{"formula": "NbAs", "sg": "I41md", "case": "free-standing 1.65 nm diameter [100] nanowire, 42 atoms per repeat, as Nb21As21", "xc": "r2SCAN", "bond deficit of the ideal cut normalised to the bulk bond count (r_cut = 3.16 Å) [%]": 14, "share of atoms with fewer nearest neighbours than in the bulk (ideal cut) [%]": 40}
{"formula": "IrAl3", "sg": "No. 194", "case": "free-standing 0.45 nm diameter [0001] nanowire, 8 atoms per repeat, as Al6Ir2", "xc": "r2SCAN", "bond deficit of the ideal cut normalised to the bulk bond count (r_cut = 3.06 Å) [%]": 57, "share of atoms with fewer nearest neighbours than in the bulk (ideal cut) [%]": 100}
{"formula": "IrSi", "sg": "No. 62", "case": "free-standing 1.07 nm diameter [001] nanowire, 40 atoms per repeat, as Ir20Si20", "xc": "r2SCAN", "bond deficit of the ideal cut normalised to the bulk bond count (r_cut = 2.89 Å) [%]": 24, "share of atoms with fewer nearest neighbours than in the bulk (ideal cut) [%]": 65}